compound, symmetry, case, functional, remark, result
B2 RuAl, Pm-3m, "(110) surface, 4.2 Å film", GGA-PBE, -, mean nearest-neighbour distance 2.576 Å; film thickness t from the outermost nuclear positions 2.103 Å; shortest interatomic distance 2.576 Å
Pd, "Fm-3m, No. 225", "(111) facet, 13.4 Å thick", GGA-PBEsol, -, mean nearest-neighbour distance 2.734 Å; film thickness t from the outermost nuclear positions 11.17 Å; shortest interatomic distance 2.731 Å
PtPdSi2, "Pmn2_1, No. 31", "(100) facet, 5.4 Å thick", GGA-PBE, -, mean nearest-neighbour distance 2.401 Å; film thickness t from the outermost nuclear positions 3.392 Å; shortest interatomic distance 2.384 Å
C1b CoMnSb, -, "(110) facet, 4.1 Å thick", GGA-PBE, -, mean nearest-neighbour distance 2.350 Å; film thickness t from the outermost nuclear positions 2.624 Å; shortest interatomic distance 2.260 Å
ordered Mg0.2Cd0.8Te, "Imm2, No. 44", "(100) facet, 7.0 Å thick", GGA-PBE, -, mean nearest-neighbour distance 2.808 Å; film thickness t from the outermost nuclear positions 5.064 Å; shortest interatomic distance 2.761 Å
Ti2O, -, "thin film exposing the (10-11) face, about 11 Å thick, with silver in place of the outermost titanium", GGA-PBE, -, mean nearest-neighbour distance 2.088 Å; thickness between the outermost atoms 9.753 Å; substituent–host nearest-neighbor distance in the film 2.672 Å
scheelite-type BiAsO4, -, "(001) facet, 8.9 Å thick", GGA-PBE, -, mean nearest-neighbour distance 1.853 Å; film thickness t from the outermost nuclear positions 7.728 Å; shortest interatomic distance 1.715 Å
SnCdLa2O6, "P2_1/c, No. 14", "(001) facet, 9.0 Å thick", GGA-PBEsol, -, mean nearest-neighbour distance 2.126 Å; film thickness t from the outermost nuclear positions 7.902 Å; shortest interatomic distance 1.986 Å
zinc-blende AlAs, -, "(110) facet, 10.1 Å thick", GGA-PBE, -, mean nearest-neighbour distance 2.465 Å; film thickness t from the outermost nuclear positions 8.553 Å; shortest interatomic distance 2.444 Å
CsCNO, "Pnma, No. 62", "(010) facet, 9.6 Å thick", GGA-PBEsol, -, mean nearest-neighbour distance 1.675 Å; film thickness t from the outermost nuclear positions 7.237 Å; shortest interatomic distance 1.200 Å
Co2SrP2, "I4/mmm, No. 139", "(101) facet, 3.5 Å thick", GGA-PBEsol, -, mean nearest-neighbour distance 2.309 Å; film thickness t from the outermost nuclear positions 2.399 Å; shortest interatomic distance 2.120 Å
ZrSi2-type HfGe2, -, "(001) facet, 7.5 Å thick", GGA-PBEsol, -, mean nearest-neighbour distance 2.626 Å; film thickness t from the outermost nuclear positions 5.841 Å; shortest interatomic distance 2.540 Å
Cu2Sb-type AlMnGe, "P4/nmm, No. 129", "(100) facet, 3.8 Å thick", GGA-PBEsol, -, mean nearest-neighbour distance 2.498 Å; film thickness t from the outermost nuclear positions 2.621 Å; shortest interatomic distance 2.492 Å
orthorhombic Ta3N5, -, "(001) facet, 5.2 Å thick", GGA-PBE, -, mean nearest-neighbour distance 1.942 Å; film thickness t from the outermost nuclear positions 4.187 Å; shortest interatomic distance 1.886 Å
TiWO4, "I-4m2, No. 119", "(100) facet, 5.9 Å thick", GGA-PBE, -, mean nearest-neighbour distance 1.865 Å; film thickness t from the outermost nuclear positions 5.955 Å; shortest interatomic distance 1.704 Å
ε-SnCu3, "Pmmn, No. 59", "(100) facet, 4.3 Å thick", GGA-PBEsol, -, mean nearest-neighbour distance 2.584 Å; film thickness t from the outermost nuclear positions 2.637 Å; shortest interatomic distance 2.520 Å
delafossite InCuO2, -, "(11-20) facet, 6.6 Å thick", GGA-PBEsol, -, mean nearest-neighbour distance 1.889 Å; film thickness t from the outermost nuclear positions 5.008 Å; shortest interatomic distance 1.806 Å
ε-SnAg3, "Pmmn, No. 59", "(100) facet, 4.8 Å thick", GGA-PBEsol, -, mean nearest-neighbour distance 2.912 Å; film thickness t from the outermost nuclear positions 2.461 Å; shortest interatomic distance 2.907 Å
Cu2AgCo2, "C2/m, No. 12", "(001) facet, 4.3 Å thick", GGA-PBEsol, -, mean nearest-neighbour distance 2.434 Å; film thickness t from the outermost nuclear positions 3.148 Å; shortest interatomic distance 2.407 Å
RhLaO3, "Pnma, No. 62", "(001) facet, 10.9 Å thick", GGA-PBEsol, -, mean nearest-neighbour distance 2.080 Å; film thickness t from the outermost nuclear positions 9.864 Å; shortest interatomic distance 1.978 Å
β1-ZnNi, -, "(110) facet, 11.5 Å thick", GGA-PBE, -, mean nearest-neighbour distance 2.496 Å; film thickness t from the outermost nuclear positions 9.788 Å; shortest interatomic distance 2.443 Å
In4AuPdSb4, "C222, No. 21", "(010) facet, 11.8 Å thick", GGA-PBEsol, -, mean nearest-neighbour distance 2.801 Å; film thickness t from the outermost nuclear positions 9.154 Å; shortest interatomic distance 2.740 Å
WNb2CN2, "Amm2, No. 38", "(010) facet, 7.3 Å thick", GGA-PBEsol, -, mean nearest-neighbour distance 2.121 Å; film thickness t from the outermost nuclear positions 5.821 Å; shortest interatomic distance 1.999 Å
CrFe2Al, Fm-3m, "(110) surface, 7.9 Å film", GGA-PBEsol, doubtful, mean nearest-neighbour distance 2.334 Å; film thickness t from the outermost nuclear positions 6.469 Å; shortest interatomic distance 2.297 Å